Simulation summary

rhombohedral yttrium oxide fluoride, Sr<sub>Y</sub> center by DFT (r2SCAN) -> d<sub>NN</sub>(Sr–O) at q = +1 2.37 Å, off-centre displacement of the Sr atom at charge +1 0.07 Å, d<sub>NN</sub>(Sr–F) at q = 0 2.38 Å, off-centre displacement of the Sr atom at charge 0 0.18 Å
rhombohedral perovskite lanthanum aluminium oxide, Sr<sub>La</sub> center by hybrid DFT (HSE06) (remark: this charge state isn't settled) -> d<sub>NN</sub>(Sr–O) at q = +1 2.60 Å, off-centre displacement of the Sr atom at charge +1 0.06 Å, d<sub>NN</sub>(Sr–O) at q = -1 2.56 Å, off-centre displacement of the Sr atom at charge -1 0.01 Å